DFT results

[r2SCAN] O on C's site with added H near the interface of nitrided SiO2 on the polar faces of 4H-SiC, 0.9 Å into the 4H-SiC from interface 1, the Si face, (0001), of 4H-SiC against nitrided SiO2 (remark: one site in one model; the same calculation in HSE06 missed its lab check): Fermi level above the 4H-SiC VBM at which charge states +3 and +1 have equal formation energy = 0.33 eV, Fermi level above the 4H-SiC VBM at which charge states +1 and -1 have equal formation energy = 2.27 eV